Calculated properties

We ran r2SCAN on PdIrCa₆Sr₂ in Fm-3m and found that its NN Ca–Ir separation is 2.80 Å, its NN Ca–Pd separation is 2.90 Å and its NN Sr–Ca separation is 4.03 Å. We ran r2SCAN+U+rVV10 on CsCrI3 in Pbcn and found that its NN Cr–I separation is 2.78 Å and its NN Cs–I separation is 3.95 Å. When Cs2Sc7CCl18 in R-3 is calculated with r2SCAN+rVV10, the NN Sc–C separation is 2.37 Å, the NN Sc–Cl separation is 2.48 Å and the NN Cs–Cl separation is 3.57 Å. We ran r2SCAN on Ir₅Mo₄Nb in P4/mmm and found that its NN Mo–Ir separation is 2.71 Å and its shortest Nb–Nb bond length is 2.77 Å. We ran r2SCAN on ScAmB₂O₆ in R-3 and found that its NN B–O separation is 1.38 Å, its NN Sc–O separation is 2.11 Å and its NN Am–O separation is 2.40 Å. We ran r2SCAN on In₂Au₂Ag₃ in C2/m and found that its shortest Ag–Ag bond length is 2.86 Å, its NN Ag–In separation is 2.91 Å and its NN Au–In separation is 2.93 Å. When InRh₂Sc₆ in Immm is calculated with r2SCAN, the NN Sc–Rh separation is 2.55 Å and the NN Sc–In separation is 2.96 Å. When NpMgAg₂S₄ in P2/m is calculated with r2SCAN, the NN Mg–S separation is 2.62 Å, the NN Np–S separation is 2.67 Å and the NN Ag–S separation is 2.70 Å. We ran r2SCAN+rVV10 on Pb₂Ba₅I₂ in Cmce and found that its NN Ba–Pb separation is 3.42 Å and its NN Ba–I separation is 3.56 Å. When CrNaRb₂O₄ in P2₁ is calculated with r2SCAN+U, the NN Cr–O separation is 1.69 Å, the NN Na–O separation is 2.27 Å and the NN Rb–O separation is 2.82 Å. When Mo₅B₃ in I4/mcm is calculated with r2SCAN, the shortest B–B bond length is 1.95 Å and the NN Mo–B separation is 2.32 Å. We ran r2SCAN on IrPdLaO₆ in P-31c and found that its NN Ir–O separation is 1.96 Å, its NN Pd–O separation is 2.00 Å and its NN La–O separation is 2.44 Å. We ran r2SCAN on IrY₃Si₂ in Pnma and found that its NN Ir–Si separation is 2.48 Å and its NN Y–Ir separation is 2.85 Å. We ran r2SCAN on VPdO₄ in I4₁md and found that its NN V–O separation is 1.88 Å and its NN Pd–O separation is 1.99 Å. When SrCa4Mg in P4/mmm is calculated with r2SCAN, the NN Ca–Mg separation is 3.46 Å, the shortest Ca–Ca bond length is 3.78 Å and the shortest Sr–Sr bond length is 4.09 Å. We ran r2SCAN+rVV10 on Ba2Pd2As in C2/m and found that its NN Pd–As separation is 2.52 Å and its NN Ba–Pd separation is 3.12 Å.